Calculated properties

## CuPd2AuSn2 [P-3m1], at 2.5 GPa
r²SCAN results
N(E) within ~0.2 eV of EF: 0.245 states/eV per atom

## NbWCo6 [P-6m2]
AM05 results
N(E) within ~0.2 eV of EF: 0.933 states/eV per atom